DFT results

With r2SCAN+U shifted to the HSE06 gap, we obtain for CaCoP4O12 in C2/c an index of refraction at 589 nm along a principal axis tilted 45° from a of 1.59, a RI at 589 nm (along b) of 1.61 and a refractive index at 16° from [001] at a wavelength of 589 nm of 1.62.

With r2SCAN shifted to the HSE06 gap, we obtain for SrGe(BO3)2 in R-3 a refractive index at 589 nm (E ⊥ c) of 1.75 and a c-axis refractive index at 589 nm of 1.68.